Computed values

| formula | symmetry | method | remark | formation energy referenced to the R-3m phases of Y2Cr3Al and Y2Co3Al [meV/atom] |
|---|---|---|---|---|
| AlCoCr2Y2 | C2/m | r2SCAN meta-GGA | doubtful: it includes the strain energy of another functional's geometry | -1.739 |